LDA on PBEsol geometries run on Ni3Al (Pm-3m), nickel atoms randomly occupying aluminum lattice sites, defect site fraction 5.8/100 overall, 23% on Al sites, spin-polarized with FM initial guess (remark: any ferromagnetism of this host is weak, and may not be real) finished: mean size of an atom's magnetic moment = 0.22 μB, largest size of an atom's magnetic moment = 0.51 μB